Calculated properties

Compound  Space group  System  Method  Remark  Result
Co$_{2}$FeNiPt$_{4}$  P2/m, monoclinic  +1% equibiaxial strain in (100)  N12  -  total magnetic moment per atom 1.06 Bohr magnetons per atom
Ce$_{2}$Cl$_{2}$Ge  P$\bar{3}$m1, trigonal  at 8 GPa  PBEsol+SOC  -  total magnetic moment per atom 0.32 Bohr magnetons per atom
As$_{2}$HfPb$_{2}$Zr$_{3}$  P$\bar{6}$m2, hexagonal  -  PET-OMat-S (machine-learned potential)  -  bulk modulus K 92 GPa
AgCrZr$_{2}$  P4/mmm, tetragonal  +2% biaxial strain in (001), no Poisson relaxation  rSCAN  -  electronic DOS in a window of about ±0.2 eV centered on the Fermi energy 0.975 states/eV per atom; Fermi velocity averaged over the Fermi surface 3.098 10⁵ m/s
CH$_{4}$N$_{2}$O  P2$_{1}$2$_{1}$2, orthorhombic  -  rVV10  -  unit cell dimension a 4.125 Å; b lattice parameter 6.892 Å; c-axis lattice parameter 4.719 Å; D$_{calc}$ 1.486 g/cm³; average nearest-neighbor distance 1.084 Å
Cl$_{6}$KMnNa  P312, trigonal  -  LDA  -  total magnetic moment per atom 0.33 Bohr magnetons per atom
BCl$_{5}$GeH$_{3}$PSi  P2$_{1}$/m, monoclinic  at 1 GPa  r2SCAN+rVV10  doubtful  hole effective mass (harmonic mean over directions) 1.767 m0
samarium disulfide  P4/nmm, tetragonal  -  r2SCAN+D3(BJ)  doubtful: differences from other cells or methods may come from unequal k-meshes, smearings or other settings  spin polarisation of the electronic states near the Fermi level 88.39 %
CoNi$_{6}$Pt  P$\bar{6}$m2, hexagonal  -  PBEsol  -  electronic DOS in a window of about ±0.2 eV centered on the Fermi energy 1.636 states/eV per atom; spin polarisation of the electronic states near the Fermi level -77.41 %; Hill-averaged shear modulus G$_{H}$ 86.19 GPa; Hill Young's modulus E$_{H}$ 230.5 GPa; elastic stiffness constant C$_{11}$ 378.8 GPa; elastic stiffness constant C$_{12}$ 181.0 GPa
CoIr$_{9}$Ru$_{2}$  P4/mmm, tetragonal  at 4.5 GPa  SCAN+rVV10  -  calculated E$_{gap}$ 0.00 eV
PtScSi  I4$_{1}$md, tetragonal  -  PBEsol  -  volume 17.7 Å3/atom
CuIr$_{3}$Zn$_{4}$  Cmcm, orthorhombic  -  SCAN+rVV10  doubtful: it includes the strain energy of another functional's geometry  energy per atom referenced to the I4/mmm atomic arrangement -11.66 meV/atom
BrCl$_{5}$Rb$_{2}$Ti  I4mm, tetragonal  -  GLLB-SC  -  calculated E$_{gap}$ 3.47 eV
C2F6Hg2O6S2  P-1  at 1.5 GPa  r2SCAN+D3(BJ)  -  wavenumber of the lowest-lying optical phonon at the Brillouin zone centre (negative if imaginary) 39.92 cm⁻¹
Br$_{6}$MgSbTl  P312, trigonal  at 2 GPa  r2SCAN  -  CBM effective mass 0.98 m0
C$_{5}$H$_{5}$N$_{3}$O  P$\bar{1}$, triclinic  at 6 GPa  revPBE0  -  calculated minimum vertical band gap 4.280 eV
GaNbZr  I4/mmm, tetragonal  +3% uniaxial deformation along [110]  PET-OMAD-S (machine-learned potential)  -  volume 18.9 Å3/atom
AlNi$_{5}$  P4/mmm, tetragonal  -  PBEsol  -  volume 10.8 Å3/atom
AlCoMnPt  F$\bar{4}$3m, cubic  -  PBEsol  -  formation energy from the elements -0.51 eV atom⁻¹
K$_{3}$MgP$_{2}$Rb  R3m, rhombohedral  with the lattice vectors of K$_{3}$RbCdP$_{2}$  r2SCAN  -  hole effective mass (harmonic mean over directions) 2.481 m0
Al$_{2}$Cl$_{2}$SSe  Pm, monoclinic  +2.4% uniaxial deformation along [010]  PBEsol+D3(BJ)  doubtful  CBM effective mass 0.39 m0
Mo$_{6}$NbTa$_{2}$  C2/m, monoclinic  -  r2SCAN  -  mean distance between the niobium site and the 8 closest atoms 2.784 Å
SrCaY4O8  Amm2  +1.2% biaxial strain in the (001) plane  r2SCAN  -  energy difference ΔE with respect to the unstrained lattice 2.794 meV/atom; direction-averaged in-plane stress σ$_{ip}$ (positive for tension) 2.757 GPa
O  Cmme  -  LDA  -  volume 10.9 Å3/atom